compound; symmetry; case; functional; result
MnPd4Al5; P4/mmm; (110) surface, 4.3 Å film; hybrid DFT (HSE06); maximum spin magnetic moment on a single atom 4.288 μ_B
IrPdGe (iridium palladium germanide); P4/nmm; Co_{Ir} defect, 1 of 8 replaced; DFT (PBEsol); "near-Fermi-level density of states (DOS, window half-width ≈ 0.4 eV) 0.756 states/eV per atom; spin polarization near the Fermi level -9.93 %; total spin moment per cell 0.876 μ_B; maximum spin magnetic moment on a single atom 0.644 μ_B"
Ti-Nb-Au compound TiNbAu; P4/nmm; Nb_{Ti}^0 defect, 24-atom supercell, referenced to the pure elements; DFT (r2SCAN); E_form 0.50 eV
LiNaPb2Br6 (lithium sodium lead bromide); R3; -; PET-OMat-S+D3(BJ) (machine-learned potential); bulk modulus B 21 GPa